Calculated properties

When Ca4SiGeO8 (F222) is calculated with HISS, the transverse wave speed c_T in a polycrystalline solid is 3.803 km s⁻¹ and the Debye temperature (elastic) is 531.7 K.
Experiment gives WB (I41/amd) a Debye temperature of 391 K (calorimetric, low-temperature specific heat). We ran PBEsol on CrB-type tungsten monoboride and found that its transverse wave speed c_T in a polycrystalline solid is 3.608 km s⁻¹ and its Debye temperature (elastic) is 549.2 K.
We ran PET-MAD-S 1.6 (machine-learned potential) on orthorhombic HfPd2Sb6Ta3 (Fmm2) and found that its transverse wave speed c_T in a polycrystalline solid is 2.249 km s⁻¹ and its Debye temperature (elastic) is 271.9 K.
When triclinic AsIn3S4Zn (P1) is calculated with HSE06, the transverse wave speed c_T in a polycrystalline solid is 2.136 km s⁻¹ and the Debye temperature (elastic) is 237.9 K.
When monoclinic AsGa4InN3Sb (Cm) is calculated with PET-OMAD-S (machine-learned potential), the transverse wave speed c_T in a polycrystalline solid is 2.697 km s⁻¹ and the Debye temperature (elastic) is 350.9 K.
We ran PBEsol on orthorhombic CaMg2Se3 (Immm) and found that its transverse wave speed c_T in a polycrystalline solid is 2.977 km s⁻¹ and its Debye temperature (elastic) is 351.6 K.
We ran HSE06 on orthorhombic AgMoRh (Imm2) and found that its transverse wave speed c_T in a polycrystalline solid is 2.895 km s⁻¹ and its Debye temperature (elastic) is 390.3 K.
We ran PBEsol on tetragonal CuHfTaZr (I4/mmm) and found that its transverse wave speed c_T in a polycrystalline solid is 1.808 km s⁻¹ and its Debye temperature (elastic) is 230.7 K.